Calculations on gaseous BMe2(dmp)⁺ (doublet, cation of: (3-dimethylaminopropyl)dimethylborane) with ωB97X-D3(BJ) yield a Hirshfeld atomic charge of B of 0.17 e, a Hirshfeld group charge of each methyl ligand of -0.01 e, a Hirshfeld charge on the 3-dimethylaminopropyl ligand of 0.84 e, a Hirshfeld spin density on B of 0.13, a Hirshfeld spin population per CH3 ligand of 0.05 and a Hirshfeld spin population on the 3-dimethylaminopropyl ligand of 0.77.